{"compound": "Al2VO8P", "space_group": "No. 81", "method": "r2SCAN", "electronic permittivity": 2.33, "lowest optical vibration at Γ [cm⁻¹]": 13, "highest vibration at Γ, with the longitudinal shift [cm⁻¹]": 1213}
{"compound": "RbCl5", "space_group": "No. 8", "method": "r2SCAN", "electronic permittivity": 3.49}
{"compound": "ScC2O3", "space_group": "C2/m", "method": "r2SCAN", "electronic permittivity": 3.66}
{"compound": "Sr3B2N4", "space_group": "No. 221", "method": "r2SCAN", "electronic permittivity": 3.88, "lowest optical vibration at Γ [cm⁻¹]": 17, "highest vibration at Γ, with the longitudinal shift [cm⁻¹]": 1763}
{"compound": "YVO4", "space_group": "I41/amd", "method": "r2SCAN", "electronic permittivity": 3.96, "lowest optical vibration [cm⁻¹]": 92, "highest vibration at Γ, with the longitudinal shift [cm⁻¹]": 968, "width of negative permittivity between 770 and 1250 cm⁻¹ [cm⁻¹]": 119}
{"compound": "TiMgBi2O6", "space_group": "No. 146", "method": "HSE06", "electronic permittivity": 5.26, "lowest optical vibration at Γ [cm⁻¹]": 75, "highest vibration at Γ, with the longitudinal shift [cm⁻¹]": 726}
{"compound": "LaYO2Se", "space_group": "P3m1", "method": "r2SCAN", "electronic permittivity": 5.15, "lowest optical vibration at Γ [cm⁻¹]": 117, "highest vibration at Γ, with the longitudinal shift [cm⁻¹]": 553}
{"compound": "TlCsCl2", "space_group": "No. 225", "method": "r2SCAN", "electronic permittivity": 3.70}
{"compound": "Ti3Dy2O9", "space_group": "No. 62", "method": "r2SCAN", "electronic permittivity": 5.28, "lowest optical vibration [cm⁻¹]": 33, "highest vibration at Γ, with the longitudinal shift [cm⁻¹]": 1019, "largest principal Born charge of Ti [e]": 6.41, "largest principal refractive index": 2.31}
{"compound": "Rb2MoO4", "space_group": "C2/m", "method": "r2SCAN", "electronic permittivity": 2.60, "lowest optical vibration at Γ [cm⁻¹]": 43, "highest vibration at Γ, with the longitudinal shift [cm⁻¹]": 907}
{"compound": "Hf3GeO8", "space_group": "No. 121", "method": "r2SCAN", "electronic permittivity": 4.52, "lowest optical vibration at Γ [cm⁻¹]": 89, "highest vibration at Γ, with the longitudinal shift [cm⁻¹]": 795, "mean frequency of the polar vibrations [cm⁻¹]": 168}
{"compound": "Ga3InSe6", "space_group": "No. 1", "method": "r2SCAN", "electronic permittivity": 6.87, "lowest optical vibration at Γ [cm⁻¹]": 51, "highest vibration at Γ, with the longitudinal shift [cm⁻¹]": 297}
{"compound": "Sm2Zr2O7", "space_group": "Fd-3m", "method": "r2SCAN", "electronic permittivity": 4.43, "lowest optical vibration at Γ [cm⁻¹]": 42, "highest vibration at Γ, with the longitudinal shift [cm⁻¹]": 763, "mean frequency of the polar vibrations [cm⁻¹]": 136}
{"compound": "HfCs2O3", "space_group": "No. 63", "method": "r2SCAN", "electronic permittivity": 3.28, "lowest optical vibration at Γ [cm⁻¹]": 44, "highest vibration at Γ, with the longitudinal shift [cm⁻¹]": 720}
{"compound": "Mo3NaRbO10", "space_group": "No. 62", "method": "r2SCAN", "electronic permittivity": 3.52, "lowest optical vibration at Γ [cm⁻¹]": -26, "highest vibration at Γ, with the longitudinal shift [cm⁻¹]": 1009}
{"compound": "CaS2C2N2", "space_group": "No. 15", "method": "r2SCAN", "electronic permittivity": 3.51, "lowest optical vibration at Γ [cm⁻¹]": 80, "highest vibration at Γ, with the longitudinal shift [cm⁻¹]": 2127}